Formula & Space group & Theory & Volume [Å³/atom] \\
\hline
Ni9Pt2Co & P4/mmm, #123 & EAM (force field) & 11.3 \\
RuIrCu4Al6 & P2/m, #10 & DFT-LDA & 13.6 \\